Simulation summary

With DFT-PBEsol, we obtain for the band of the scissor of CH2 bonded to C and N (mixed with the antisymmetric deformation of CH3 bonded to C; antisymmetric deformation of CH3 bonded to N; the lower in wavenumber of 2 such; one mode per cell) at the reacting site before the step O-H* + (O)2Hf(NEtMe)2* → (O)3Hf(NEtMe)* + HNEtMe (earlier: Hf(NEtMe)4 binds at O-H and loses NEtMe as HNEtMe, then the grafted group loses NEtMe as HNEtMe to another O-H) on a-SiO2 with 4.1 surface OH sites per nm² (lateral cell size 1.5 nm²) (remark: such values missed their lab check in r2SCAN+rVV10; one small patch, and a learned potential made the glass) a harmonic wavenumber of 1399 cm-1.